Computed values

Calculations on KNaCu2Te2 (space group P-3m1) with SCAN+rVV10 yield a calculated E_g^dir of 0.843 eV. With HSE, we obtain for Sc4In3AlN8 (space group R3m) a calculated largest energy gap near the Fermi level of 2.178 eV and a calculated E_LUMO − E_HOMO of 2.178 eV. With r²SCAN, we obtain for RhCo3Pt (11-20) (space group R3m) (film thickness 5.2 Å) a surface energy of 2.16 J/m^2. With rVV10, we obtain for Sn3S4Se2 (space group R3) a formation enthalpy of -0.42 eV atom⁻¹. Calculations on an indium dopant on a palladium site (site 2 of 2) in TiAl3-type VPd3 (sublattice concentration 1/24) with r²SCAN (remark: doubtful) yield a total spin magnetic moment of the cell of 11.67 Bohr magnetons. With r²SCAN, we obtain for MgAg2GeO4 (space group I-4) a calculated VBM–CBM gap of 0.76 eV. With DFT-LDA, we obtain for a lead dopant on an indium site in HInO2 (space group P213) (sublattice concentration 1/8) (remark: doubtful: the moment doesn't fit the electron count, so bands are partly filled on this k-mesh) a total spin magnetic moment of the cell of 0.531 Bohr magnetons and a maximum site-projected spin moment of 0.205 Bohr magnetons. Calculations on a neutral strontium-site vacancy in SrBiAsO5 (space group P-1) (32-atom host supercell, chemical potentials taken from the elemental phases) with HSE yield a formation enthalpy of 10.98 eV. Calculations on ScAu8Ga2 (010) (space group P-1) (film thickness 9.8 Å) with GGA-PBEsol yield a mean nearest-neighbour (NN) spacing of 2.649 Å, a film thickness t from the outermost nuclear positions of 8.502 Å and a minimum interatomic distance of 2.537 Å. With r²SCAN, we obtain for a neutral platinum-site vacancy (4-fold site) in GdPt2Ge2 (space group P4/nmm) (30-site supercell) a density of states within about 0.4 eV of the Fermi energy of 0.466 states/eV per atom, a DOS spin polarization near E_F of -3.62 %, a total spin magnetic moment of the cell of 43.42 Bohr magnetons and a maximum site-projected spin moment of 6.827 Bohr magnetons. Calculations on NbVO5 (space group P21/m) with MACE-MPA-0 (machine-learned potential) yield a lowest ω_opt(Γ) (< 0 if imaginary) of 58.04 1/cm. With r²SCAN, we obtain for a (11-20)-oriented film of VGaO2 (roughly 8 angstroms thick, using the ordered phase's crystallographic axes, outermost gallium atoms replaced by aluminum) a calculated VBM–CBM gap of 0.00 eV. With r²SCAN+rVV10+SOC, we obtain for the (100) surface of LaCuAuGe2 (space group I-4m2) (10.7 Å film) a surface energy of 1.47 J/m^2. Calculations on a cobalt dopant on a palladium site in Heusler TiPd2Sn (sublattice concentration 1/16) with r²SCAN yield a density of states within about 0.4 eV of the Fermi energy of 0.555 states/eV per atom. With optB88-vdW, we obtain for the (11-20) surface of SrBi2O6 (space group P-31m) (11.2 Å film) (remark: doubtful: it includes the strain energy of another functional's geometry) a surface energy of 1.12 J/m^2. Calculations on an iridium dopant on a silicon site in ZrNi2Si2 (space group I4/mmm) (sublattice concentration 1/10) with SevenNet-0 (machine-learned potential) yield a substitution energy E_sub of 0.92 eV. With AM05, we obtain for a neutral Y interstitial in La6YS8 (space group I4/mmm) (30-atom cell, from the pure elements) (remark: doubtful: it includes the strain energy of another functional's geometry) a formation enthalpy of -1.45 eV. Calculations on a neutral antimony-site vacancy in Ga4PAs2Sb (space group Amm2) (32-atom host supercell, chemical potentials taken from the elemental phases) with r²SCAN yield a formation enthalpy of 2.38 eV. With optB86b-vdW, we obtain for a 2D slab of IrSnSe4 (space group C2/m) (number of layers: 1) a calculated VBM–CBM gap of 0.00 eV. Calculations on a silicon dopant on an aluminum site (site 4 of 4) in GaAl7As8 (space group Amm2) (sublattice concentration 1/21) with r²SCAN+D3(BJ)+SOC (remark: doubtful: it includes the strain energy of another functional's geometry) yield a substitution energy E_sub of 2.09 eV. With r²SCAN, we obtain for AlCo7Si8 (space group P1) (far pair) a minimum distance between the two aluminum atoms of 4.458 Å. Calculations on a gallium dopant on a silicon site in Pt5AgSi (space group P4/mmm) (sublattice concentration 1/4) with optB86b-vdW (remark: doubtful: it includes the strain energy of another functional's geometry) yield a substitution energy E_sub of 1.06 eV. Calculations on CaMnCl4 (space group P2/m) with DFT-LDA (remark: doubtful) yield a hole conductivity effective mass (directional harmonic mean) of 1.892 mₑ. Calculations on Li2BaCaBi2 (space group C2/m) with HSE yield a calculated VBM–CBM gap of 0.69 eV. Calculations on In3Ga2Te5 (110) (space group I4/mmm) (film thickness 12.1 Å) with r²SCAN yield a calculated VBM–CBM gap of 0.00 eV. With PET-OMat-S (machine-learned potential), we obtain for Hf substituting for Nb in VNb2TaC4 (space group P4/mmm) (1 in 8) a substitution energy E_sub of -0.95 eV. With r²SCAN, we obtain for BaAuGa2 (001) (space group Cmcm) (film thickness 3.6 Å) a density of states within about 0.2 eV of the Fermi energy of 1.087 states/eV per atom. Calculations on a neutral selenium-on-sulfur antisite (site 3 of 3) in W3MoS6Se2 (space group P-6m2) (36-atom host supercell, chemical potentials taken from the elemental phases) with rVV10 yield a formation enthalpy of 0.55 eV. Calculations on a zirconium dopant on a hafnium site (13-fold site) in Hf3Pd4Ge2Si2 (space group C2/m) (sublattice concentration 1/9) with SevenNet-0 (machine-learned potential) yield a substitution energy E_sub of -0.21 eV. Calculations on ZnHg3Ge2Te8 (space group C2) with optB88-vdW (remark: doubtful: the gap is so narrow that the bands may be crossed or inverted) yield a calculated VBM–CBM gap of 0.07 eV. With PBEsol+D3(BJ), we obtain for In4GaAs3Sb2 (010) (space group Cm) (film thickness 4.4 Å) an EA of 3.56 eV. With HSE, we obtain for Si6CGe5 (space group C222) a calculated largest energy gap near the Fermi level of 0.602 eV and a calculated E_LUMO − E_HOMO of 0.602 eV.